With HSE06, we obtain for the (O_i + W_Hf) complex in monoclinic HfO2 in P2_1/c (remark: W_Hf–O_i(-2) is lower with its parts further apart; the host may rearrange around W_Hf–O_i(-3)) an E(2-/3-) - E_VBM of 4.68 eV and an E_CBM - E(2-/3-) of 1.01 eV.

Calculations on a neutral Cr vacancy in CrN in P-6m2 (Cr-rich) with r²SCAN yield a formation energy of 1.2 eV.

With HSE06, we obtain for the monoclinic RuSbTe(010) surface in P2_1 (outermost layer Te, subsurface Ru, from the bulk band edges) an IP of 5.2 eV.

With r2SCAN+U, we obtain for the monoclinic O8Sr2V3(110) surface in C2/m (outermost layer O, subsurface O and SrV) an occupied surface-state energy referenced to the valence band top of 0.59 eV and a half the trace of the surface stress tensor (tensile positive) of 0.9 N/m.

Calculations on the monoclinic AgF5Si(110) surface in C2/c (outermost layer 2 F, subsurface Si, from the bulk band edges) with r²SCAN yield an IP of 7.7 eV.

With r2SCAN+rVV10, we obtain for a self-trapped hole (STH) in orthorhombic CdMgTe2 in Pmc2_1 (remark: no self-trapped carrier was found) a self-trapping energy of 0.00 eV.

Calculations on monoclinic Ba4PdPt in C2/m with r2SCAN+rVV10 yield an average volume per atom of 45 Å³/atom.

With r2SCAN+rVV10, we obtain for the (001) surface of RbVP2S7 in C2 (ending in half a plane of Rb over S) a V magnetic moment (topmost sites, within atomic spheres) of 1.69 μB.

Calculations on trigonal Ca2O3Sr in P-3m1 with r2SCAN with HSE06 band edges (remark: only lower bounds) yield a p-type limit of EF − EV of 0.06 eV and a depth of the n-type pinning level below EC of 0.04 eV.

With r2SCAN+rVV10 with HSE06 band edges, we obtain for Bi_i in trigonal Bi2CaMg2 in P-3m1 (remark: further charges may be stable) an E(3+/2+) - E_VBM of 0.08 eV, an E_CBM - E(3+/2+) of 1.04 eV, an E(2+/+) - E_VBM of 0.23 eV, an E_CBM - E(2+/+) of 0.89 eV, an E(+/-) - E_VBM of 0.50 eV and an E_CBM - E(+/-) of 0.61 eV.

With r2SCAN with HSE06 band edges, we obtain for interstitial O in Cu2MoO4 in Fddd (remark: further charges may be stable) a number of unpaired spins in charge state -1 of 1 and a number of unpaired spins in charge state -2 of 0.00.

Calculations on the cubic AlGa3P4(110) surface in P-43m (outermost layer Ga2P2, subsurface GaAlP2, from the bulk band edges) with HSE06 yield an electron affinity of 3.6 eV.

With HSE06, we obtain for Li_i in monoclinic Li4O5Se in C2/c (remark: further charges may be stable) an E(+/0) - E_VBM of 3.86 eV and an E_CBM - E(+/0) of 0.95 eV.

With r2SCAN+U, we obtain for the (11-20) surface of 2H-AgFeO2 in P63/mmc (ending in AgFeO2 over AgFeO2) a half the trace of the surface stress tensor (tensile positive) of 0.7 N/m.

Calculations on the tetragonal BeCd4Te5(110) surface in I-4 (outermost layer half a plane of Te, subsurface Cd, from the bulk band edges) with HSE06 yield an IP of 6.1 eV.

Calculations on the triclinic O4SSn(010) surface in P-1 (outermost layer O, subsurface O and Sn, from the bulk band edges) with HSE06 yield an IP of 6.3 eV.

Calculations on the (H_i + Vac_Mg) complex in rock-salt MgO with HSE06 yield an Eb (EF at the VBM, energy released on pairing) of 1.54 eV, an Eb (EF at midgap, energy released on pairing) of 2.77 eV, an Eb (EF at the CBM, energy released on pairing) of -0.55 eV and an Eb (neutral pair from neutral constituents, energy released on pairing) of 7.20 eV.

With HSE06, we obtain for the tetragonal Ba3ClInSe4(112) surface in I4/mcm (outermost layer half a plane of In2Cl2, subsurface Se, from the bulk band edges) an electron affinity of 2.7 eV.

With r²SCAN, we obtain for the orthorhombic BCo2Fe(010) surface in Pnma (outermost layer Co, subsurface Co) a work function Φ of 4.5 eV.

Calculations on neutral Va_V in hexagonal CRhV2 in P6_3/mmc (V-rich limit) with r²SCAN yield a formation energy of 3.8 eV.

Calculations on Li_Zn in orthorhombic AlNO2Zn2 in Cmc2_1 with r2SCAN with HSE06 band edges (remark: further charges may be stable) yield a PL band width W(300 K) for electron capture by the 0 state of 0.59 eV.

Calculations on a random alloy of Pb0.486Sn0.514Te in Fm-3m with r2SCAN+rVV10 yield an E_f of -0.4 eV atom⁻¹.

Calculations on interstitial Cu in α-P3N5 in C2/c (in equilibrium with the phases into which the crystal would decompose) with r2SCAN with HSE06 band edges yield a formation energy with the Fermi level at midgap of 2.92 eV.

With r2SCAN with HSE06 band edges, we obtain for Pb_i in monoclinic O7PbTi3 in P2_1/m (growth conditions giving the lowest defect formation energy) (remark: further charges may be stable) a formation energy with the Fermi level at midgap of 2.32 eV.